We ran PBEsol on r²SCAN geometries on an interstitial manganese atom in TaB2 (space group P6/mmm) (remark: not checked against measurements; it pushes an atom of B off its site) and found that its solution energy of Mn relative to bulk Mn is 5.25 eV.
We ran RPBE on rescaled r²SCAN geometries on N trapped at a vacancy of O in IrO2 (space group P42/mnm) (N next to 3 Ir and 1 O, including the vacancy's formation, N taken from N2 gas, removed O referred to the pure element) (remark: not checked against measurements) and found that its solution energy E_sol excluding zero-point energy is 1.78 eV and its solution energy with zero-point vibrational energy (ZPVE) evaluated at the r2SCAN level is 1.83 eV.
When an interstitial Ni atom in porous organosilicate glass (SiCOH) with two methyls per three Si atoms (charge state q = +1, electron chemical potential at midgap, average over the cells' most stable sites) is calculated with PBEsol on r²SCAN geometries (remark: not checked against measurements; the glass is a bond-switching model), the solution energy referenced to bulk Ni is 3.14 eV and the solution energy (atomic Ni reference) is -2.32 eV.
When a silicon dopant on an aluminum site in NbAl3 (space group I4/mmm) (lowest of the nonequivalent sites, elemental-reference or zero-vacancy-energy bounds for the rich limits, equilibrium with other compounds disregarded) is calculated with r²SCAN (remark: not checked against measurements), the solution energy of Si under Nb-rich conditions, relative to bulk Si is -0.38 eV and the solution energy of Si under Al-rich conditions, relative to bulk Si is 0.26 eV.
When an interstitial copper atom in CoSi2 (space group Fm-3m) is calculated with PBEsol on r²SCAN geometries (remark: not checked against measurements; it pushes an atom of Co off its site), the solution energy of Cu relative to bulk Cu is 0.47 eV.
When an extra Na atom in amorphous Ru50Zr50 (relaxed from the largest voids, mean over sites) is calculated with RPBE on r²SCAN geometries (remark: not checked against measurements; a learned potential made the glass), the solution energy referenced to bulk Na is 1.94 eV and the E_sol at the saddle point of the easiest hop, referenced to bulk Na is 3.32 eV.
We ran r²SCAN on r²SCAN+rVV10 geometries on one NH3 molecule in amorphous GeO2 (at one cell's lowest site, centred 2.54 Å from the nearest atom of the undisturbed glass, closest contact H to O 1.79 Å) (remark: not checked against measurements; a learned potential made the glass) and found that its binding energy of the dissolved species in the host (free gas as zero, negative if bound) is -1.22 eV.
When one N2 molecule in non-crystalline SnO2 (deepest energy well in a single cell, centered 2.13 Å from the closest atom of the undisturbed matrix, with a closest contact of 2.26 Å between N and Sn) is calculated with PBE0-D3(BJ) on r²SCAN+rVV10 geometries (remark: not checked against measurements; a learned potential made the glass; for the intact gas, which may also react with the glass), the binding energy of the dissolved species in the host (free gas as zero, negative if bound) is 2.05 eV.
We ran r²SCAN on a chromium dopant on a molybdenum site in MoP (space group P-6m2) (remark: not checked against measurements) and found that its Cr impurity formation energy, referenced to bulk Cr and bulk Mo is 0.88 eV.
When Na interstitial in a-Ni55W45 (largest-void insertion with ionic relaxation, mean of the per-site values) is calculated with PBEsol on r²SCAN geometries (remark: not checked against measurements; a learned potential made the glass), the solution energy referenced to bulk Na is 2.85 eV and the E_sol at the saddle point of the easiest hop, referenced to bulk Na is 4.75 eV.
When a cobalt dopant on a silicon site in TiSi2 (space group Cmcm) (most stable of the symmetry-inequivalent sites) is calculated with PBEsol on r²SCAN geometries (remark: not checked against measurements), the Co impurity formation energy, referenced to bulk Co and bulk Si is -0.13 eV.
When an osmium dopant on an aluminum site in Ru2Al3 (space group I4/mmm) (most stable of the symmetry-inequivalent sites) is calculated with optB86b-vdW on r²SCAN geometries (remark: not checked against measurements), the Os impurity formation energy, referenced to bulk Os and bulk Al is 2.58 eV.
We ran PBEsol on rescaled r²SCAN geometries on the V_Nb–O complex in NbSi2 (space group P6222) (O coordinated by 3 Si, vacancy formation energy included, O referenced to O2 gas and removed Nb to elemental Nb) (remark: not checked against measurements) and found that its solution energy E_sol excluding zero-point energy is 1.88 eV and its solution energy with zero-point vibrational energy (ZPVE) evaluated at the r2SCAN level is 1.91 eV.
When a-SiO2 of ordinary density, built by bond switching, containing one interstitial Ir atom (charge state q = +2, electron chemical potential at midgap, average over the cells' most stable sites) is calculated with HSE06 on r²SCAN geometries (remark: not checked against measurements; the glass is a bond-switching model), the solution energy (atomic Ir reference) is 0.27 eV.
We ran r²SCAN on r²SCAN+rVV10 geometries on one Ne atom in non-crystalline Ga2O3 (deepest energy well in a single cell, centered 2.24 Å from the closest atom of the undisturbed matrix, with a closest contact of 2.43 Å between Ne and O) (remark: not checked against measurements; a learned potential made the glass) and found that its binding energy of the dissolved species in the host (free gas as zero, negative if bound) is 0.44 eV.
When an interstitial cadmium atom in W2C (space group P-31m) is calculated with PBEsol on r²SCAN geometries (remark: not checked against measurements), the solution energy of Cd relative to bulk Cd is 7.05 eV.
We ran optB86b-vdW on r²SCAN geometries on an interstitial vanadium atom in MoC (space group P-6m2) (remark: not checked against measurements) and found that its solution energy of V relative to bulk V is 6.31 eV.
When an extra Rh atom in amorphous Y2Si2O7 (charge +1, Fermi level at mid-gap, mean over cells' lowest sites) is calculated with HSE06 on r²SCAN geometries (remark: not checked against measurements; a learned potential made the glass), the solution energy (atomic Rh reference) is -2.68 eV.
When Pd interstitial in a-Si3N4 (charge state q = -1, electron chemical potential at midgap, average over the cells' most stable sites) is calculated with PBEsol on r²SCAN geometries (remark: not checked against measurements; a learned potential made the glass; the guest binds to a flaw of the glass in some cells; charge or spin leaves the guest in some cells; the glass settled further in some cells), the solution energy referenced to bulk Pd is 1.68 eV and the solution energy (atomic Pd reference) is -2.76 eV.
When a ruthenium dopant on a nitrogen site in TaN (space group P-62m) is calculated with optB86b-vdW on r²SCAN geometries (remark: not checked against measurements; may not be converged with the cell's size), the dissolution energy of Ru with bulk Ru and N2 as reference states is 7.83 eV.
When Li interstitial in a-Ni55W45 (largest-void insertion with ionic relaxation, mean of the per-site values) is calculated with RPBE on r²SCAN geometries (remark: not checked against measurements; a learned potential made the glass), the solution energy referenced to bulk Li is 0.75 eV.
We ran r²SCAN on K interstitial in a-W36Si14N50 (largest-void insertion with ionic relaxation, mean of the per-site values) (remark: not checked against measurements; a learned potential made the glass; the glass settled further at some sites) and found that its solution energy referenced to bulk K is -0.24 eV.
We ran r²SCAN on Ir interstitial in a-Na2Si2O5 (charge state q = -1, electron chemical potential at midgap, average over the cells' most stable sites) (remark: not checked against measurements; a learned potential made the glass) and found that its solution energy referenced to bulk Ir is 4.71 eV and its solution energy (atomic Ir reference) is -2.40 eV.
When a zirconium dopant on a tungsten site in WN (space group Pm-3m) (chemical potentials bounded by the elemental phases or spontaneous vacancy formation, competing compounds not considered) is calculated with optB86b-vdW on r²SCAN geometries (remark: not checked against measurements), the solution energy of Zr under W-rich conditions, relative to bulk Zr is -0.81 eV and the solution energy of Zr under N-rich conditions, relative to bulk Zr is -1.90 eV.